formula; symmetry; system; theory; remark; ΔE_sub [eV]
ZnTe; Pmmn; Cd substituting for Zn (site 1 of 2), 1 in 12; MACE-MPA-0+D3(BJ) (machine-learned potential); doubtful: it relaxed to a cell whose proportions differ from the given one's by over 8%; 0.1